Computed values

NaOCN(11-26) (R3m, No. 160) | r²SCAN+rVV10 | surface energy σ: 0.46 J/m2